Computed values

compound  functional  remark  result
a single Cu adatom at a close-packed step of Ag(100)  transition-state theory on r²SCAN+rVV10  this method missed its lab check on barriers  intralayer hop rate per path on the terrace, 25 °C 16 s⁻¹; intralayer hop rate per path on the terrace, 100 °C 3000 s⁻¹; intralayer hop rate per path on the terrace, 250 °C 1.2e+06 s⁻¹; intralayer hop rate per path on the terrace, 400 °C 3.4e+07 s⁻¹
single Rh adatom at a B-type step on Rh(111) with 50% Bi in the edge row, at every other site  transition-state theory on RPBE with PBEsol's prefactor  the same calculation in r2SCAN+rVV10 missed its lab check on barriers; the added element's arrangement is assumed; only a scale, as the barrier is under 3 kT  intralayer hop rate per path on the terrace, 400 °C 1.2e+11 s⁻¹
Cu self-adatom at a close-packed step on Cu(100), Si impurities filling alternate edge positions  transition-state theory on RPBE with r²SCAN+rVV10's prefactor  the same calculation in r2SCAN+rVV10 missed its lab check on barriers; the added element's arrangement is assumed  intralayer hop rate per path on the terrace, 25 °C 6000 s⁻¹; intralayer hop rate per path on the terrace, 100 °C 350000 s⁻¹; intralayer hop rate per path on the terrace, 250 °C 3.6e+07 s⁻¹; intralayer hop rate per path on the terrace, 400 °C 4.7e+08 s⁻¹
a single Mo adatom at a close-packed step, with Sn in every second site of its edge, of Mo(110)  transition-state theory on PBEsol with r²SCAN+rVV10's prefactor  the same calculation in r2SCAN+rVV10 missed its lab check on barriers; the adatom is metastable, as it's lower once it enters or rearranges the surface; the added element's arrangement is assumed  intralayer hop rate per path on the terrace, 25 °C 170 s⁻¹; intralayer hop rate per path on the terrace, 100 °C 18000 s⁻¹; intralayer hop rate per path on the terrace, 250 °C 3.7e+06 s⁻¹; intralayer hop rate per path on the terrace, 400 °C 7e+07 s⁻¹
lone Ag adatom at a square-microfaceted A step on Co(0001)  transition-state theory on RPBE  the same calculation in r2SCAN+rVV10 missed its lab check on barriers; only a scale, as the barrier is under 3 kT  intralayer hop rate per path on the terrace, 25 °C 1.6e+11 s⁻¹; intralayer hop rate per path on the terrace, 100 °C 2.2e+11 s⁻¹; intralayer hop rate per path on the terrace, 250 °C 3.2e+11 s⁻¹; intralayer hop rate per path on the terrace, 400 °C 3.9e+11 s⁻¹
a single Cu adatom at a B step (with a triangular microfacet) of Au(111)  transition-state theory on PBEsol with r²SCAN+rVV10's prefactor  the same calculation in r2SCAN+rVV10 missed its lab check on barriers; only a scale, as the barrier is under 3 kT  intralayer hop rate per path on the terrace, 250 °C 1.5e+11 s⁻¹; intralayer hop rate per path on the terrace, 400 °C 2.8e+11 s⁻¹
isolated Co adatom at the B-type step (triangular microfacet) on Pt(111)  transition-state theory on PBEsol  the same calculation in r2SCAN+rVV10 missed its lab check on barriers  intralayer hop rate per path on the terrace, 25 °C 1.6e+08 s⁻¹; intralayer hop rate per path on the terrace, 100 °C 1.2e+09 s⁻¹; intralayer hop rate per path on the terrace, 250 °C 1.1e+10 s⁻¹; intralayer hop rate per path on the terrace, 400 °C 4e+10 s⁻¹
isolated Mo adatom at the B-type step (triangular microfacet) on Ir(111)  transition-state theory on r²SCAN+rVV10  this method missed its lab check on barriers  intralayer hop rate per path on the terrace, 25 °C 500 s⁻¹; intralayer hop rate per path on the terrace, 100 °C 48000 s⁻¹; intralayer hop rate per path on the terrace, 250 °C 8.8e+06 s⁻¹; intralayer hop rate per path on the terrace, 400 °C 1.6e+08 s⁻¹
single Ru adatom at a square-microfaceted A step of Ru(0001) whose edge has Sn in every third site  transition-state theory on r²SCAN+rVV10 with PBEsol's prefactor  this method missed its lab check on barriers; the adatom is metastable, as it's lower once it enters or rearranges the surface; functionals disagree on its spin; the slab's magnetism may be an artefact; the added element's arrangement is assumed  intralayer hop rate per path on the terrace, 25 °C 3700 s⁻¹; intralayer hop rate per path on the terrace, 100 °C 230000 s⁻¹; intralayer hop rate per path on the terrace, 250 °C 2.6e+07 s⁻¹; intralayer hop rate per path on the terrace, 400 °C 3.6e+08 s⁻¹
isolated nickel adatom at a B step on Ni(111)  transition-state theory on RPBE  the same calculation in r2SCAN+rVV10 missed its lab check on barriers; only a scale, as the barrier is under 3 kT  intralayer hop rate per path on the terrace, 250 °C 2.2e+11 s⁻¹; intralayer hop rate per path on the terrace, 400 °C 3.7e+11 s⁻¹
single Ta adatom at a close-packed step of W(110)  transition-state theory on RPBE with r²SCAN+rVV10's prefactor  the same calculation in r2SCAN+rVV10 missed its lab check on barriers  intralayer hop rate per path on the terrace, 25 °C 0.45 s⁻¹; intralayer hop rate per path on the terrace, 100 °C 150 s⁻¹; intralayer hop rate per path on the terrace, 250 °C 110000 s⁻¹; intralayer hop rate per path on the terrace, 400 °C 4.2e+06 s⁻¹